{"compound": "beta-ZrF4 (100)", "system": "reaction Zr* + 4 F* + 3 Htfac(g) → Zr vacancy + ZrF(tfac)3(g) + 3 HF(g) (tfac = trifluoroacetylacetonate) at a top Zr atom (originally bonded to 6 F), cell area 1.54 nm²", "method": "HSE06-D3(BJ)//r2SCAN+rVV10", "remark": "r2SCAN+rVV10 missed its lab check on which materials etch", "overall ΔE per removed atom [eV]": 2.85}
{"compound": "amorphous form of ZrF4", "system": "reaction Zr* + 4 F* + CH3OH(g) → Zr vacancy + ZrF3(OCH3)(g) + HF(g) at a top Zr atom (originally bonded to 6 F), cell area 1.39 nm²", "method": "ωB97M-V//r2SCAN+rVV10", "remark": "r2SCAN+rVV10 missed its lab check on which materials etch; one site of one small amorphous model", "overall ΔE per removed atom [eV]": 3.33}
{"compound": "bulk La2O3", "space_group": "P-3m1", "system": "etch reaction 1/2 La2O3(s) + 3 HCl(g) + TMEDA(g) → LaCl3(TMEDA)(g) + 1.5 H2O(g) (TMEDA = tetramethylethylenediamine)", "method": "ωB97M-V//r2SCAN+rVV10", "remark": "only r2SCAN+rVV10 has a lab check's verdict", "overall ΔE per removed atom [eV]": -1.66}
{"compound": "F-covered bixbyite Y2O3(111) with 3.1 F atoms per nm²", "system": "reaction Y* + 3 F* + 2 pyridine(g) → Y vacancy + YF3(py)2(g) (py = pyridine) at a top Y atom (originally bonded to 3 O and 3 F), cell area 1.94 nm²", "method": "ωB97M-V//r2SCAN+rVV10", "remark": "not checked against measurements", "overall ΔE per removed atom [eV]": 6.44}
{"compound": "bulk crystalline PdCl2", "space_group": "Pnnm", "system": "etch reaction PdCl2(s) + 2 THF(g) → PdCl2(THF)2(g)", "method": "HSE06-D3(BJ)//r2SCAN+rVV10", "remark": "only r2SCAN+rVV10 has a lab check's verdict", "overall ΔE per removed atom [eV]": 0.65}
{"compound": "bulk SnF4", "space_group": "I4/mmm", "system": "etch reaction SnF4(s) + CH3SH(g) → SnF3(SCH3)(g) + HF(g)", "method": "RPBE//r2SCAN+rVV10", "remark": "only r2SCAN+rVV10 has a lab check's verdict", "overall ΔE per removed atom [eV]": -0.03}
{"compound": "6-coordinate surface site on α-AlF3(01-12)", "system": "reaction Al* + 3 F* + 2 HI(g) → Al vacancy + AlFI2(g) + 2 HF(g) at a top Al atom (originally bonded to 6 F), cell area 1.92 nm²", "method": "RPBE//r2SCAN+rVV10", "remark": "r2SCAN+rVV10 missed its lab check on which materials etch", "overall ΔE per removed atom [eV]": 3.87}
{"compound": "clean MgO(100) surface", "system": "reaction Mg* + 2 HCl(g) + en(g) → Mg vacancy holding 2 H + MgCl2(en)(g) (en = ethylenediamine) at a top Mg atom (originally bonded to 5 O), cell area 1.41 nm²", "method": "RPBE//r2SCAN+rVV10", "remark": "not checked against measurements", "overall ΔE per removed atom [eV]": -0.97}
{"compound": "bulk crystalline CaF2", "space_group": "Fm-3m", "system": "etch reaction CaF2(s) + CH3OH(g) → CaF(OCH3)(g) + HF(g)", "method": "rev-vdW-DF2//r2SCAN+rVV10", "remark": "only r2SCAN+rVV10 has a lab check's verdict", "overall ΔE per removed atom [eV]": 4.77}
{"compound": "CoCl2(10-14) with a single extra CoCl2 formula unit", "system": "reaction Co* + 2 Cl* + 2 C2H6(g) → Co(C2H5)2(g) + 2 HCl(g) at the added Co atom (originally bonded to 4 Cl), cell area 1.49 nm²", "method": "HSE06-D3(BJ)//r2SCAN+rVV10", "remark": "r2SCAN+rVV10 missed its lab check on which materials etch; another spin state is close in energy", "overall ΔE per removed atom [eV]": 5.67}
{"compound": "InF3 surface with (01-12) orientation", "system": "reaction In* + 3 F* + 3 H2O(g) → In vacancy + In(OH)3(g) + 3 HF(g) at a top In atom (originally bonded to 6 F), cell area 1.17 nm²", "method": "ωB97M-V//r2SCAN+rVV10", "remark": "r2SCAN+rVV10 missed its lab check on which materials etch", "overall ΔE per removed atom [eV]": 5.74}
{"compound": "bulk Ni", "space_group": "Fm-3m", "system": "etch reaction Ni(s) + 2 CO(g) → Ni(CO)2(g)", "method": "rev-vdW-DF2//r2SCAN+rVV10", "remark": "not checked against measurements", "overall ΔE per removed atom [eV]": 0.05}
{"compound": "LiF surface with (100) orientation", "system": "reaction Li* + F* + H2O(g) → Li vacancy + Li(OH)(g) + HF(g) at a top Li atom (originally bonded to 5 F), cell area 1.18 nm²", "method": "r2SCAN+rVV10", "remark": "this method missed its lab check on which materials etch", "overall ΔE per removed atom [eV]": 4.95}
{"compound": "bulk crystalline NiF2", "space_group": "P42/mnm", "system": "etch reaction NiF2(s) + 2 C2H6(g) → Ni(C2H5)2(g) + 2 HF(g)", "method": "RPBE//r2SCAN+rVV10", "remark": "only r2SCAN+rVV10 has a lab check's verdict", "overall ΔE per removed atom [eV]": 3.26}
{"compound": "bulk crystalline SrF2", "space_group": "Fm-3m", "system": "etch reaction SrF2(s) + 2 CO(g) → SrF2(CO)2(g)", "method": "rev-vdW-DF2//r2SCAN+rVV10", "remark": "only r2SCAN+rVV10 has a lab check's verdict", "overall ΔE per removed atom [eV]": 3.58}
{"compound": "CuCl2(001)", "system": "reaction Cu* + 2 Cl* + 2 SMe2(g) → Cu vacancy + CuCl2(SMe2)2(g) at a top Cu atom (originally bonded to 4 Cl), 1.67 nm² cell", "method": "RPBE//r2SCAN+rVV10", "remark": "not checked against measurements; a lower magnetic state may exist; its electronic state is in doubt", "overall ΔE per removed atom [eV]": 0.11}
{"compound": "beta-PbF2 (111)", "system": "reaction Pb* + 2 F* + 2 Si(CH3)3(OCH3)(g) → Pb vacancy + Pb(OCH3)2(g) + 2 SiF(CH3)3(g) at a top Pb atom (originally bonded to 7 F), cell area 1.35 nm²", "method": "RPBE//r2SCAN+rVV10", "remark": "r2SCAN+rVV10 missed its lab check on which materials etch; may include a rearrangement of the surface; the vacancy's form may be peculiar to r2SCAN+rVV10", "overall ΔE per removed atom [eV]": 2.81}
{"compound": "ZnF2(110) with a single extra ZnF2 formula unit", "system": "reaction Zn* + 2 F* + 2 SiBr4(g) → ZnBr2(g) + 2 SiFBr3(g) at the added Zn atom (originally bonded to 5 F), cell area 1.65 nm²", "method": "RPBE//r2SCAN+rVV10", "remark": "r2SCAN+rVV10 missed its lab check on which materials etch", "overall ΔE per removed atom [eV]": -1.75}
{"compound": "YF3(010)", "system": "reaction Y* + 3 F* + 3 SiBr4(g) → Y vacancy + YBr3(g) + 3 SiFBr3(g) at a top Y atom (originally bonded to 8 F), 1.66 nm² cell", "method": "RPBE//r2SCAN+rVV10", "remark": "r2SCAN+rVV10 missed its lab check on which materials etch", "overall ΔE per removed atom [eV]": 2.31}
{"compound": "(01-12) FeF3 at the fivefold site", "system": "reaction Fe* + 3 F* + SiBr4(g) → Fe vacancy + FeF2Br(g) + SiFBr3(g) at a top Fe atom (originally bonded to 5 F), cell area 1.33 nm²", "method": "rev-vdW-DF2//r2SCAN+rVV10", "remark": "r2SCAN+rVV10 missed its lab check on which materials etch", "overall ΔE per removed atom [eV]": 2.95}
{"compound": "rutile SnO2(110) fluorinated to a coverage of 9.3 F atoms/nm²", "system": "reaction Sn* + 4 F* + C2H6(g) → Sn vacancy + SnF3(C2H5)(g) + HF(g) at a top Sn atom (originally bonded to 5 O and 1 F), cell area 1.29 nm²", "method": "rev-vdW-DF2//r2SCAN+rVV10", "remark": "r2SCAN+rVV10 missed its lab check on which materials etch; sensitive to the slab's thickness", "overall ΔE per removed atom [eV]": 4.88}
{"compound": "(01-12) CrF3 at the fivefold site", "system": "reaction Cr* + 3 F* + 3 Sn(acac)2(g) → Cr vacancy + Cr(acac)3(g) + 3 SnF(acac)(g) at a top Cr atom (originally bonded to 5 F), cell area 1.27 nm²", "method": "r2SCAN+rVV10", "remark": "this method missed its lab check on which materials etch; includes a rearrangement of the surface", "overall ΔE per removed atom [eV]": 3.07}
{"compound": "bulk MnCl2", "space_group": "R-3m", "system": "etch reaction MnCl2(s) + Hacnac(g) → MnCl(acnac)(g) + HCl(g) (acnac = 4-iminopent-2-en-2-olate)", "method": "HSE06-D3(BJ)//r2SCAN+rVV10", "remark": "only r2SCAN+rVV10 has a lab check's verdict", "overall ΔE per removed atom [eV]": 2.38}
{"compound": "bulk MgCl2", "space_group": "R-3m", "system": "etch reaction MgCl2(s) + Hdmae(g) → MgCl(dmae)(g) + HCl(g) (dmae = 2-dimethylaminoethoxide)", "method": "HSE06-D3(BJ)//r2SCAN+rVV10", "remark": "only r2SCAN+rVV10 has a lab check's verdict", "overall ΔE per removed atom [eV]": 2.79}
{"compound": "(100) ScF3 at the fivefold site", "system": "reaction Sc* + 3 F* + NMe3(g) → Sc vacancy + ScF3(NMe3)(g) at a top Sc atom (originally bonded to 5 F), cell area 1.62 nm²", "method": "r2SCAN+rVV10", "remark": "not checked against measurements; includes a rearrangement of the surface; the vacancy's form may be peculiar to r2SCAN+rVV10", "overall ΔE per removed atom [eV]": 3.69}
{"compound": "fluorinated α-Al2O3(0001), with 10.2 F per nm²", "system": "reaction Al* + 3 F* + NH3(g) → Al vacancy + AlF2(NH2)(g) + HF(g) at a top Al atom (originally bonded to 3 F and 3 O), in a rebuilt form of the surface, 1.37 nm² cell", "method": "RPBE//r2SCAN+rVV10", "remark": "r2SCAN+rVV10 missed its lab check on which materials etch; the surface has many rebuilt forms, and lower ones may exist", "overall ΔE per removed atom [eV]": 3.63}
{"compound": "bulk CuI", "space_group": "F-43m", "system": "etch reaction CuI(s) + PMe3(g) → CuI(PMe3)(g)", "method": "r2SCAN+rVV10", "overall ΔE per removed atom [eV]": 0.21}
{"compound": "m-HfO2(-111) fluorinated to 18.3 F per nm²", "system": "reaction Hf* + 4 F* + 2 H2(g) → Hf vacancy + HfH2F2(g) + 2 HF(g) at a top Hf atom (originally bonded to 6 F; already out on the surface, 6.3 Å from its lattice site), on a reconstructed surface, cell area 1.31 nm²", "method": "rev-vdW-DF2//r2SCAN+rVV10", "remark": "r2SCAN+rVV10 missed its lab check on which materials etch; the surface has many rebuilt forms, and lower ones may exist; the surface is metastable, as it has a lower form", "overall ΔE per removed atom [eV]": 6.39}
{"compound": "LaCl3(10-10)", "system": "reaction La* + 3 Cl* + C2H6(g) → La vacancy + LaCl2(C2H5)(g) + HCl(g) at a top La atom (originally bonded to 8 Cl), 1.96 nm² cell", "method": "ωB97M-V//r2SCAN+rVV10", "remark": "r2SCAN+rVV10 missed its lab check on which materials etch", "overall ΔE per removed atom [eV]": 8.05}
{"compound": "bulk crystalline AgCl", "space_group": "Fm-3m", "system": "etch reaction AgCl(s) + C2H6(g) → Ag(C2H5)(g) + HCl(g)", "method": "rev-vdW-DF2//r2SCAN+rVV10", "remark": "only r2SCAN+rVV10 has a lab check's verdict", "overall ΔE per removed atom [eV]": 3.34}